First-principles data

r2SCAN run on amorphous Pd78Cu6Si16 (remark: not checked against measurements; a learned potential made the glass) finished: density = 10.33 g/cm³, rough bulk modulus = 170 GPa
PBEsol run on IrAl [Pm-3m], randomly placed F atoms on Ir sites, 2.8 per 100 lattice sites, or 6% of the Ir sites (remark: many defects may have changed form on relaxing) finished: density = 13.0 g cm⁻³, volume change relative to the perfect crystal with the same number of lattice sites (uncertainty at least 0.5 percentage points) = -0.1 %